Simulation summary

| Compound | Symmetry | Case | Theory | Nuclear quadrupole coupling constant (NQCC) of gallium-69 [MHz] | net unpaired spin inside the atomic Voronoi polyhedron [electrons] |
|---|---|---|---|---|---|
| beta-Ga2O3 | C2/m | nitrogen interstitial defect, charge +2, spin 1/2, about C1 symmetry, nucleus: Ga with 6 O at 1.89 to 2.21 Å, 2.78 Å from the atom with the most spin | DD-PBE0 on HSE06 geometries | 20.0 | 0.004 |